Ag2MgSiSe3S (Pc) / DFT-r2SCAN / G: 15 GPa / Young's modulus (Y): 41 GPa
Ac₂S₃ (R3̄c, no. 167) / DFT-r2SCAN / G: 18 GPa / Young's modulus (Y): 47 GPa
La₃YSe₆ (R3̄, no. 148) / r2SCAN+rVV10 / G: 15 GPa / Young's modulus (Y): 41 GPa
Ti₃Ni₁₃ (P4/mmm, no. 123) / DFT-PBEsol / G: 104 GPa / Young's modulus (Y): 269 GPa
YPt₄ (Imma, no. 74) / DFT-PBEsol / G: 60 GPa / Young's modulus (Y): 164 GPa
Sc₃CoSi₃ (C2/m, no. 12) / DFT-r2SCAN / G: 83 GPa / Young's modulus (Y): 201 GPa
SnVO₄ (Cmmm, no. 65) / r2SCAN+U / G: 117 GPa / Young's modulus (Y): 301 GPa
YAl (Cmcm) / DFT-r2SCAN / G: 37 GPa / Young's modulus (Y): 93 GPa
W₃B₂ (I4₁/amd, no. 141) / DFT-r2SCAN / G: 196 GPa / Young's modulus (Y): 495 GPa
BaB₂Se₆ (Cmce, no. 64) / r2SCAN+rVV10 / G: 13 GPa / Young's modulus (Y): 34 GPa
MgAu₂O₄ (I4₁/amd, no. 141) / r2SCAN+U / G: 28 GPa / Young's modulus (Y): 75 GPa
TlYS₂ (R3̄m, no. 166) / r2SCAN+rVV10 / G: 30 GPa / Young's modulus (Y): 76 GPa